Simulation summary

When CdNb₃ [Pm3̄n] is calculated with r2SCAN, the calculated band gap is 0.0 eV.
We ran r2SCAN+rVV10 on SnCl₃ [R3] and found that its highest vibration at the zone centre, without the longitudinal shift is 315 cm⁻¹, its scattering efficiency of the strongest Raman line between 150 and 450 cm⁻¹ is 264.4 10⁻⁹ per cm and steradian, its scattering efficiency of all the Raman lines between 150 and 450 cm⁻¹, longitudinal ones aside is 752.9 10⁻⁹ per cm and steradian and its share of the strongest Raman line between 150 and 450 cm⁻¹ in the area of all above 50 cm⁻¹, longitudinal ones aside is 24 %.